With PBEsol, we obtain for Ba3O9Pb2Ta in #123 a density of states within about 0.4 eV of the Fermi energy of 0.069 states/eV per atom. With TPSS, we obtain for HfNbO8Ti2 in #47 (pressurized to 4 GPa) a density of states within about 0.4 eV of the Fermi energy of 0.382 states/eV per atom.